DFT results

## orthorhombic VZr3O8 (Immm, orthorhombic), (001) slab, 6.8 Å film
GGA-PBE results
ionization potential: 4.6 eV

## monoclinic Ni2GeSi (P21, monoclinic), (001) slab, 13.8 Å film
PET-OMat-S (machine-learned potential) results
surface energy: 0.7 J/m²

## orthorhombic AlGa4As5 (Imm2, orthorhombic), neutral Ga on the As site (next to 4 Ga), 30-atom cell, from the pure elements
vdW-DF-cx results
remark: doubtful: it includes the strain energy of another functional's geometry
formation energy: 2.0 eV

## rhombohedral AlYO3 (R-3c, rhombohedral), (11-20) slab, 8.0 Å film
GGA-PBEsol results
ionization potential: 6.4 eV

## orthorhombic IrTiO4 (Pmmm, orthorhombic), F-for-O substitution (next to 1 Ir and 2 Ti), 1 in 16
GGA-PBE results
density of states within about 0.4 eV of the Fermi level: 0.280 states/eV per atom

## Ti3ZrTe4P2, sheet
DFT-LDA results
calculated band gap: 0.0 eV

## θ-Al2O3, (100) slab, 11.4 Å film
PBE+D3(BJ) results
ionization potential: 6.8 eV

## trigonal Al2PSb (P3m1, trigonal)
r2SCAN meta-GGA results
calculated smallest direct gap: 0.751 eV